DFT results

## tetragonal AlAg₂BSe₄ in I-4
r²SCAN-L results
m_h* (harmonic average over directions): 0.829 m₀

## monoclinic C₂₀H₈Se₂ in P2₁/c
rVV10 results
m_h* (harmonic average over directions): 3.798 m₀

## rhombohedral In₃ScSr₂O₈ in R-3m
r²SCAN results
remark: doubtful
m_h* (harmonic average over directions): 2.202 m₀

## trigonal CoAgNa₂Cl₆ in P-3m1
WC results
m_h* (harmonic average over directions): 2.486 m₀

## trigonal HfSn₂SSe₅ in P3m1
LAK results
m_h* (harmonic average over directions): 0.610 m₀

## Ga5AlP2Sb4 in C2
OFR2 results
m_h* (harmonic average over directions): 0.129 m₀

## trigonal NbTiLaO₆ in P-31c
r²SCAN results
remark: doubtful
m_h* (harmonic average over directions): 0.939 m₀

## tetragonal Li₂MgGeS₄ in I-42m
HSE06 results
remark: doubtful
m_h* (harmonic average over directions): 1.474 m₀

## C6H18SSi2 in C2/c, at 8 GPa
rVV10 results
remark: doubtful
m_h* (harmonic average over directions): 2.796 m₀

## orthorhombic PbCaSr in Pnma
LDA results
remark: doubtful: the gap is so narrow that the bands may be inverted
m_h* (harmonic average over directions): 0.204 m₀

## rhombohedral NbTlBa₂O₆ in R-3, +1.6% uniaxial strain along [0001]
TASK results
remark: doubtful
m_h* (harmonic average over directions): 0.692 m₀

## tetragonal InCsSe in P4/nmm
SCAN results
remark: doubtful
m_h* (harmonic average over directions): 1.387 m₀

## tetragonal Hf₃Sr₄O₁₀ in I4/mmm, at 10 GPa
TASK results
m_h* (harmonic average over directions): 1.380 m₀

## cubic CoNaCs₂C₆N₆ in Fm-3m, +3.6% biaxial strain in the (001) plane
HSE06 results
remark: doubtful
m_h* (harmonic average over directions): 5.099 m₀

## tetragonal barium molybdate(VI) in I4₁/amd
PBEsol results
remark: doubtful
m_h* (harmonic average over directions): 2.537 m₀

## monoclinic ZnCaAs in C2/m
OFR2 results
m_h* (harmonic average over directions): 0.794 m₀

## rhombohedral Ge₇S₂SeTe₄ in R3m, +0.8% biaxial strain in the (0001) plane
r²SCAN results
m_h* (harmonic average over directions): 0.385 m₀
strain energy E_s: 0.885 meV per atom
average of the two in-plane principal stresses (tension taken as positive): 0.736 GPa

## triclinic C₇H₈O₂Te in P-1, at 2 GPa
r²SCAN+D3(BJ) results
remark: doubtful: two programs disagree under rVV10
m_h* (harmonic average over directions): 1.589 m₀

## triclinic C₁₈H₁₅ClF₃NO in P1
LDA results
remark: doubtful
m_h* (harmonic average over directions): 4.771 m₀

## orthorhombic tin(II) oxide in Cmce
rev-vdW-DF2 results
m_h* (harmonic average over directions): 0.883 m₀

## trigonal BeNa₂GeSb₂ in P3m1
LDA results
remark: doubtful
m_h* (harmonic average over directions): 0.453 m₀

## tetragonal ordered Mg₀.₅Cd₀.₂₅Hg₀.₂₅Te in I-4, -1.5% biaxial strain in the (001) plane
r²SCAN results
m_h* (harmonic average over directions): 0.315 m₀
strain energy E_s: 1.999 meV per atom
average of the two in-plane principal stresses (tension taken as positive): -0.607 GPa

## tetragonal ordered CdSe₀.₅Te₀.₅ in P-4m2
PBEsol results
m_h* (harmonic average over directions): 0.120 m₀

## rhombohedral SnMnTlKI₆ in R3
r²SCAN results
m_h* (harmonic average over directions): 0.489 m₀
largest local spin magnetic moment μ_spin: 4.470 μB